| Compound | System | Theory | Remark | Result |
|---|---|---|---|---|
| a free-standing (-111) film of 6 cation layers cut from monoclinic (P21/c) ZrO2 | bare, doped with 1 Zn for Zr and 1 O vacancy per 44 Å² cell, dopants in the middle layers | LDA on r2SCAN+rVV10 geometries | not checked against measurements | solution energy (taking up wurtzite ZnO and giving off monoclinic ZrO2) 2.332 eV per Zn; magnitude of the change on doping in the vacuum-level step 0.37 eV |
| a free-standing (001) film of 6 cation layers cut from monoclinic (P21/c) Hf0.5Zr0.5O2 | Hf and Zr in alternate planes, 2×1 cell, bare, doped with 1 Zn for Hf and 1 O vacancy per 53 Å² cell, dopants in the outermost cation layer at the face with the lower vacuum level before doping | LDA on r2SCAN+rVV10 geometries | not checked against measurements | solution energy (taking up wurtzite ZnO and giving off monoclinic HfO2) -0.456 eV per Zn; change on doping in the vacuum-level step (face with the higher vacuum level before doping minus face with the lower vacuum level before doping) 0.04 eV |